Simulation summary

When a neutral Ga-on-Au antisite in TiAu2Ga (space group P4/mmm) (32-site supercell) is calculated with PBEsol+DMFT, the maximum PM-phase persistent d-shell moment is 0.509 μB and the largest unscreened (instantaneous) d-shell local moment is 1.696 μB.
When ordered Hg0.25Zn0.75Te (space group Pmm2) is calculated with DFT-HSE06, the computed largest energy gap near the Fermi level is 1.431 eV and the computed occupied-unoccupied gap is 1.431 eV.
We ran DFT-r2SCAN on a neutral Ga vacancy (4-fold site) in SrRh4Ga6 (space group P-6m2) (relative to the pure elements, supercell of 33 atoms) and found that its formation energy E_f is 1.80 eV.
We ran BEEF-vdW on ordered RuCl2.5Br0.5 (space group Amm2) and found that its electronic density of states near the Fermi level (within about 0.4 eV) is 0.754 states/eV per atom.
We ran DFT (LDA) on a (110)-oriented Hf2ZnIn surface (space group P4/mmm) (4.3-Å-thick slab) and found that its work function is 3.97 eV.
When Bi substituting for Hf in HfTe3 (space group P21/m) (1 out of 8) is calculated with DFT-HSE06, the electronic density of states near the Fermi level (within about 0.4 eV) is 0.264 states/eV per atom.
We ran DFT-PBEsol on Zn substituting for Fe in BaFe4Sb12 (space group Im-3) (1 out of 8) and found that its lattice parameter a is 9.146 Å, its avg. dopant–NN distance (6 neighbors) is 2.723 Å and its volume change per atom is 1.431 %.
When Co substituting for Ta in M-type LuTaO4 (1 out of 4) is calculated with DFT-r2SCAN, the substitution energy is 9.50 eV.
We ran PET-MAD-S 1.6 (machine-learned potential) on As substituting for Si (6-fold site) in Hf2Ni12Si7 (space group P-3) (1 out of 14) and found that its substitution energy is 0.38 eV.
When neutral interstitial Y in YIrZn (space group P31m) (27-site supercell) is calculated with DFT-PBEsol (remark: doubtful: a label or description may not fit the structure that was computed), the electronic density of states near the Fermi level (within about 0.4 eV) is 0.532 states/eV per atom.
When Fr2NaAlCl6 (space group Fm-3m) is calculated with sX-LDA, the computed VBM–CBM gap is 4.74 eV.
When Zr substituting for Ta (next to 4 Ta and 4 W) in Ta4W3 (space group R-3m) (1 in 16) is calculated with r²SCAN+SOC, the substitution energy is 0.82 eV.
When Ru substituting for Ga in NaCl-type GaN (1 out of 16) is calculated with DFT-HSE06, the computed occupied-unoccupied gap is 0.734 eV, the total magnetic moment per cell is 1 μB and the max. atomic spin moment ms is 0.818 μB.
When a (100)-oriented ordered Ba0.5Ca0.5 surface (space group P4/nmm) (9.3-Å-thick slab) is calculated with DFT (LDA), the work function is 1.11 eV.
When NbSnS3Se (space group P3m1) is calculated with BEEF-vdW, the electronic density of states near the Fermi level (within about 0.4 eV) is 0.355 states/eV per atom.
When CaCu2Si (space group R-3m) is calculated with DFT-HSE06 (remark: doubtful: it includes the strain energy of another functional's geometry), the formation enthalpy is -0.29 eV/atom.
When a neutral H interstitial in Mg5AgSn4 (space group P4/mmm) (relative to the pure elements, supercell of 40 atoms) is calculated with PET-MAD-S 1.6 (machine-learned potential), the formation energy E_f is 0.80 eV.
When a (010)-oriented Y6Bi3TeSe2 surface (space group C2/m) (19.2-Å-thick slab) is calculated with DFT-r2SCAN, the specific surface energy is 0.97 J m-2.
We ran HLE17 on neutral interstitial Se in Nb3MoS7Se (space group R3m) (36-site supercell) and found that its electronic density of states near the Fermi level (within about 0.4 eV) is 0.599 states/eV per atom.
When Ti5AuIn4 (space group P4/mmm) is calculated with PET-MAD-S 1.6 (machine-learned potential), the V/N is 18.6 Å3/atom.
We ran DFT-HSE06 on a (010) thin film of CuP4 (with a thickness of about 7 Å) and found that its computed VBM–CBM gap is 0.00 eV.
When InAlBP3 (space group Pmn21) is calculated with DFT-PBEsol, the minimum optical phonon frequency ω_min at the Γ point (imaginary modes negative) is 57.51 cm⁻¹.
When Sr2CaAg3 (space group P-3m1) is calculated with DFT-PBEsol, the V/N is 27.0 Å3/atom.
We ran OFR2 on Ti substituting for vanadium (site 1 of 3) in V5Rh4Pd (space group P4/mmm) (20% Ti substitution) and found that its electronic density of states near the Fermi level (within about 0.4 eV) is 1.103 states/eV per atom.